Calculated properties

rMS-RPBEl gives Pd$_4$V$_3$Ta (space group I4mm, #107) (remark: doubtful: it includes the strain energy of another functional's geometry) a mixing energy relative to TaPd and VPd in the P4/nmm structure of 16.31 meV per atom.